Simulation summary

Compound & Space group & Theory & Remark & ΔHf [eV/atom] & experiment \\
\hline
W2N (ditungsten nitride) & Pnnm & OFR2 & doubtful: it includes the strain energy of another functional's geometry & -0.15 & W2N (Fm-3m): formation enthalpy = -17.2 kcal/mol (298 K) \\